{"formula": "Mg2CdZnO4", "sg": "Pm", "xc": "SevenNet-l3i5 (machine-learned potential)", "bulk modulus B [GPa]": 111}
{"formula": "Cd2SnSiO6", "sg": "R3", "xc": "MACE-MPA-0 (machine-learned potential)", "bulk modulus B [GPa]": 161}
{"formula": "Co2Cu", "sg": "I4/mmm", "xc": "SevenNet-l3i5 (machine-learned potential)", "bulk modulus B [GPa]": 192}
{"formula": "In2Ga2PSb2As", "sg": "P1", "xc": "PET-MAD-S 1.6+D3(BJ) (machine-learned potential)", "bulk modulus B [GPa]": 56}
{"formula": "Al4PSbAs2", "sg": "Pm", "xc": "DFT-PBEsol", "bulk modulus B [GPa]": 70}
{"formula": "HfZr2N3", "sg": "Immm", "xc": "PET-OMat-S (machine-learned potential)", "bulk modulus B [GPa]": 241}
{"formula": "face-centered cubic cobalt metal", "xc": "MACE-MPA-0 (machine-learned potential)", "bulk modulus B [GPa]": 206, "observed": "bulk modulus = 187 GPa (fcc)"}
{"formula": "Sn7Ge", "sg": "P-43m", "xc": "GFN1-xTB (tight binding)", "bulk modulus B [GPa]": 61}
{"formula": "In2AlGaPAs3", "sg": "Pmm2", "xc": "PET-OMat-S (machine-learned potential)", "bulk modulus B [GPa]": 57}
{"formula": "SrCa3O4", "sg": "C2/m", "xc": "DFT-PBEsol", "bulk modulus B [GPa]": 108}
{"formula": "In2AlPAs2", "sg": "Cm", "xc": "PET-OMAD-S+D3(BJ) (machine-learned potential)", "bulk modulus B [GPa]": 67}
{"formula": "fcc palladium", "xc": "DFT-PBEsol", "bulk modulus B [GPa]": 206, "observed": "bulk modulus = 187 GPa (fcc)"}
{"formula": "Ni3Zn2Ga", "sg": "P4/mmm", "xc": "MACE-MPA-0 (machine-learned potential)", "bulk modulus B [GPa]": 145}
{"formula": "Ga2Al2AsP3", "sg": "Fmm2", "xc": "SevenNet-l3i5 (machine-learned potential)", "bulk modulus B [GPa]": 77}
{"formula": "Sb4Se3Te3", "sg": "P-1", "xc": "PET-OMAD-S (machine-learned potential)", "bulk modulus B [GPa]": 32}
{"formula": "Mo3CrN4", "sg": "P-3m1", "xc": "DFT-PBEsol", "bulk modulus B [GPa]": 379}
{"formula": "Ga3AlAs2Bi2", "sg": "Cm", "xc": "DFT-PBE", "bulk modulus B [GPa]": 47}
{"formula": "TiNbRh5Cu2Al5", "sg": "P4mm", "xc": "SevenNet-0 (machine-learned potential)", "bulk modulus B [GPa]": 157}
{"formula": "AgCuAl", "sg": "I4mm", "xc": "MACE-MPA-0 (machine-learned potential)", "bulk modulus B [GPa]": 98}
{"formula": "BiSbSeS2", "sg": "R3m", "xc": "PBE+D3(BJ)", "bulk modulus B [GPa]": 39}
{"formula": "Ge4Te3S", "sg": "Pm-3m", "xc": "PET-MAD-S 1.6 (machine-learned potential)", "bulk modulus B [GPa]": 55}
{"formula": "Ni2PSbS2", "sg": "P21", "xc": "SevenNet-l3i5 (machine-learned potential)", "bulk modulus B [GPa]": 83}
{"formula": "In2TeSe", "sg": "P4/mmm", "xc": "PET-MAD-S 1.6 (machine-learned potential)", "bulk modulus B [GPa]": 46}
{"formula": "Si2GeC", "sg": "P-4m2", "xc": "rev-vdW-DF2", "bulk modulus B [GPa]": 114}